formula & system & theory & remark & result \\
\hline
isolated neutral Ni–Cd atom pair & zero of energy at infinitely separated atoms, lowest electronic state obtained & scalar-relativistic Hartree-Fock & not checked against measurements & interatomic potential energy U(r) at r = 2.2 Å 2.223 eV; interatomic potential energy U(r) at r = 2.4 Å 1.281 eV \\
isolated neutral N–Xe atom pair & zero of energy at infinitely separated atoms, lowest electronic state obtained & scalar-relativistic Hartree-Fock & not checked against measurements & interatomic potential energy U(r) at r = 3 Å 0.239 eV; interatomic potential energy U(r) at r = 3.25 Å 0.111 eV \\
isolated neutral Ru–Pb atom pair & zero of energy at infinitely separated atoms, lowest electronic state obtained & scalar-relativistic MP2 & not checked against measurements & interatomic potential energy U(r) at r = 0.5 Å 4072.4 eV; interatomic potential energy U(r) at r = 0.6 Å 2260.7 eV; interatomic potential energy U(r) at r = 0.7 Å 1309.5 eV; interatomic potential energy U(r) at r = 0.8 Å 773.1 eV; interatomic potential energy U(r) at r = 0.9 Å 472.3 eV; interatomic potential energy U(r) at r = 1 Å 299.4 eV \\
isolated neutral Cu–Rb atom pair & zero of energy at infinitely separated atoms, lowest electronic state obtained & scalar-relativistic LDA & not checked against measurements & interatomic potential energy U(r) at r = 0.6 Å 962.2 eV; interatomic potential energy U(r) at r = 0.7 Å 543.7 eV; interatomic potential energy U(r) at r = 0.8 Å 305.6 eV; interatomic potential energy U(r) at r = 0.9 Å 179.6 eV; interatomic potential energy U(r) at r = 1 Å 109.7 eV; interatomic potential energy U(r) at r = 1.1 Å 68.73 eV \\
an isolated pair of neutral Ne and Tl atoms & lowest electronic state found, relative to the separate atoms & scalar-relativistic ωB97M-V & not checked against measurements; lacks spin-orbit coupling, which matters here & interatomic potential energy U(r) at r = 1.5 Å 12.51 eV; interatomic potential energy U(r) at r = 1.6 Å 8.324 eV; interatomic potential energy U(r) at r = 1.8 Å 3.774 eV; interatomic potential energy U(r) at r = 2 Å 1.742 eV; interatomic potential energy U(r) at r = 2.2 Å 0.803 eV; interatomic potential energy U(r) at r = 2.4 Å 0.361 eV \\
isolated neutral Ne–Ta atom pair & zero of energy at infinitely separated atoms, lowest electronic state obtained & scalar-relativistic CCSD(T) & not checked against measurements & interatomic potential energy U(r) at r = 0.25 Å 6975.6 eV; interatomic potential energy U(r) at r = 0.3 Å 4488.5 eV; interatomic potential energy U(r) at r = 0.35 Å 2972.1 eV; interatomic potential energy U(r) at r = 0.4 Å 2046.6 eV; interatomic potential energy U(r) at r = 0.45 Å 1456.4 eV; interatomic potential energy U(r) at r = 0.5 Å 1058.8 eV \\
an isolated pair of neutral He and Ni atoms & lowest electronic state found, relative to the separate atoms & scalar-relativistic LDA & not checked against measurements & interatomic potential energy U(r) at r = 1.2 Å 1.066 eV; interatomic potential energy U(r) at r = 1.3 Å 0.294 eV; interatomic potential energy U(r) at r = 1.4 Å -0.018 eV; interatomic potential energy U(r) at r = 1.5 Å -0.091 eV; interatomic potential energy U(r) at r = 1.6 Å -0.023 eV; interatomic potential energy U(r) at r = 1.8 Å 0.067 eV \\
an isolated pair of neutral Co and Tc atoms & lowest electronic state found, relative to the separate atoms & scalar-relativistic ωB97M-V & not checked against measurements & interatomic potential energy U(r) at r = 1.2 Å 35.45 eV; interatomic potential energy U(r) at r = 1.3 Å 20.20 eV; interatomic potential energy U(r) at r = 1.4 Å 11.41 eV; interatomic potential energy U(r) at r = 1.5 Å 6.527 eV; interatomic potential energy U(r) at r = 1.6 Å 3.808 eV; interatomic potential energy U(r) at r = 1.8 Å 0.794 eV \\
isolated neutral Co–Ru atom pair & zero of energy at infinitely separated atoms, lowest electronic state obtained & scalar-relativistic Hartree-Fock & not checked against measurements & interatomic potential energy U(r) at r = 0.7 Å 544.2 eV; interatomic potential energy U(r) at r = 0.8 Å 307.7 eV; interatomic potential energy U(r) at r = 0.9 Å 182.1 eV; interatomic potential energy U(r) at r = 1 Å 110.9 eV; interatomic potential energy U(r) at r = 1.1 Å 68.86 eV; interatomic potential energy U(r) at r = 1.2 Å 44.09 eV \\
isolated neutral Xe–Os atom pair & zero of energy at infinitely separated atoms, lowest electronic state obtained & scalar-relativistic ωB97M-V & not checked against measurements & interatomic potential energy U(r) at r = 0.4 Å 8709.6 eV; interatomic potential energy U(r) at r = 0.45 Å 6048.5 eV; interatomic potential energy U(r) at r = 0.5 Å 4352.4 eV; interatomic potential energy U(r) at r = 0.6 Å 2421.3 eV; interatomic potential energy U(r) at r = 0.7 Å 1399.4 eV; interatomic potential energy U(r) at r = 0.8 Å 832.8 eV \\
isolated neutral Tc–Ir atom pair & zero of energy at infinitely separated atoms, lowest electronic state obtained & scalar-relativistic Hartree-Fock & not checked against measurements; lacks spin-orbit coupling, which matters here & interatomic potential energy U(r) at r = 1.8 Å 6.483 eV; interatomic potential energy U(r) at r = 2 Å 2.851 eV \\
isolated neutral Sr–Ba atom pair & zero of energy at infinitely separated atoms, lowest electronic state obtained & scalar-relativistic LDA & not checked against measurements & interatomic potential energy U(r) at r = 3.75 Å 0.046 eV \\
isolated neutral Ca–Co atom pair & zero of energy at infinitely separated atoms, lowest electronic state obtained & scalar-relativistic ωB97M-V & not checked against measurements & interatomic potential energy U(r) at r = 1.1 Å 36.28 eV; interatomic potential energy U(r) at r = 1.2 Å 21.76 eV; interatomic potential energy U(r) at r = 1.3 Å 12.86 eV; interatomic potential energy U(r) at r = 1.4 Å 7.636 eV; interatomic potential energy U(r) at r = 1.5 Å 4.750 eV; interatomic potential energy U(r) at r = 1.6 Å 3.269 eV \\
an isolated pair of neutral Na and Mn atoms & lowest electronic state found, relative to the separate atoms & scalar-relativistic r²SCAN & not checked against measurements & interatomic potential energy U(r) at r = 1.6 Å 5.406 eV; interatomic potential energy U(r) at r = 1.8 Å 2.859 eV; interatomic potential energy U(r) at r = 2 Å 1.522 eV; interatomic potential energy U(r) at r = 2.2 Å 0.778 eV; interatomic potential energy U(r) at r = 2.4 Å 0.380 eV; interatomic potential energy U(r) at r = 2.6 Å 0.041 eV \\
pair of neutral Sn atoms in vacuum & zero of energy at infinitely separated atoms, lowest electronic state obtained & scalar-relativistic Hartree-Fock & not checked against measurements & interatomic potential energy U(r) at r = 0.35 Å 9300.4 eV; interatomic potential energy U(r) at r = 0.4 Å 6477.2 eV; interatomic potential energy U(r) at r = 0.45 Å 4716.1 eV; interatomic potential energy U(r) at r = 0.5 Å 3517.0 eV; interatomic potential energy U(r) at r = 0.6 Å 2006.0 eV; interatomic potential energy U(r) at r = 0.7 Å 1168.1 eV \\
isolated neutral Y–Ir atom pair & zero of energy at infinitely separated atoms, lowest electronic state obtained & scalar-relativistic ωB97M-V & not checked against measurements; lacks spin-orbit coupling, which matters here & interatomic potential energy U(r) at r = 1.1 Å 138.7 eV; interatomic potential energy U(r) at r = 1.2 Å 83.77 eV; interatomic potential energy U(r) at r = 1.3 Å 49.66 eV; interatomic potential energy U(r) at r = 1.4 Å 28.27 eV; interatomic potential energy U(r) at r = 1.5 Å 14.89 eV; interatomic potential energy U(r) at r = 1.6 Å 6.604 eV \\
an isolated pair of neutral Li and Mg atoms & lowest electronic state found, relative to the separate atoms & scalar-relativistic ωB97M-V & not checked against measurements & interatomic potential energy U(r) at r = 2 Å 1.358 eV; interatomic potential energy U(r) at r = 2.2 Å 0.678 eV; interatomic potential energy U(r) at r = 2.4 Å 0.277 eV; interatomic potential energy U(r) at r = 2.6 Å 0.057 eV \\
an isolated pair of neutral Ar and Ge atoms & lowest electronic state found, relative to the separate atoms & scalar-relativistic Hartree-Fock & not checked against measurements & interatomic potential energy U(r) at r = 0.2 Å 10743.4 eV; interatomic potential energy U(r) at r = 0.25 Å 6591.9 eV; interatomic potential energy U(r) at r = 0.3 Å 4257.6 eV; interatomic potential energy U(r) at r = 0.35 Å 2897.3 eV; interatomic potential energy U(r) at r = 0.4 Å 2067.3 eV; interatomic potential energy U(r) at r = 0.45 Å 1527.1 eV \\
isolated neutral S–Xe atom pair & zero of energy at infinitely separated atoms, lowest electronic state obtained & scalar-relativistic r²SCAN & not checked against measurements & interatomic potential energy U(r) at r = 3.25 Å -0.003 eV \\
isolated neutral C–Ta atom pair & zero of energy at infinitely separated atoms, lowest electronic state obtained & scalar-relativistic LDA & not checked against measurements; lacks spin-orbit coupling, which matters here & interatomic potential energy U(r) at r = 1.4 Å -3.335 eV; interatomic potential energy U(r) at r = 1.5 Å -5.623 eV \\
an isolated pair of neutral Se and Rh atoms & lowest electronic state found, relative to the separate atoms & scalar-relativistic ωB97M-V & not checked against measurements & interatomic potential energy U(r) at r = 0.3 Å 9457.8 eV; interatomic potential energy U(r) at r = 0.35 Å 6316.1 eV; interatomic potential energy U(r) at r = 0.4 Å 4431.8 eV; interatomic potential energy U(r) at r = 0.45 Å 3192.6 eV; interatomic potential energy U(r) at r = 0.5 Å 2270.4 eV; interatomic potential energy U(r) at r = 0.6 Å 1221.0 eV \\
isolated neutral O–Ge atom pair & zero of energy at infinitely separated atoms, lowest electronic state obtained & scalar-relativistic ωB97M-V & not checked against measurements & interatomic potential energy U(r) at r = 1 Å 30.98 eV; interatomic potential energy U(r) at r = 1.1 Å 13.88 eV; interatomic potential energy U(r) at r = 1.2 Å 3.786 eV; interatomic potential energy U(r) at r = 1.3 Å -1.927 eV; interatomic potential energy U(r) at r = 1.4 Å -4.952 eV \\
isolated neutral Kr–Xe atom pair & zero of energy at infinitely separated atoms, lowest electronic state obtained & scalar-relativistic Hartree-Fock & the same calculation in r2SCAN missed its lab check on noble gases' repulsion below 80 eV & interatomic potential energy U(r) at r = 0.7 Å 993.0 eV; interatomic potential energy U(r) at r = 0.8 Å 609.9 eV; interatomic potential energy U(r) at r = 0.9 Å 391.4 eV; interatomic potential energy U(r) at r = 1 Å 263.8 eV; interatomic potential energy U(r) at r = 1.1 Å 184.5 eV; interatomic potential energy U(r) at r = 1.2 Å 131.6 eV \\
an isolated pair of neutral B and Pb atoms & lowest electronic state found, relative to the separate atoms & scalar-relativistic MP2 & not checked against measurements & interatomic potential energy U(r) at r = 0.3 Å 2680.4 eV; interatomic potential energy U(r) at r = 0.35 Å 1825.7 eV; interatomic potential energy U(r) at r = 0.4 Å 1283.8 eV; interatomic potential energy U(r) at r = 0.45 Å 931.8 eV; interatomic potential energy U(r) at r = 0.5 Å 693.9 eV; interatomic potential energy U(r) at r = 0.6 Å 399.5 eV \\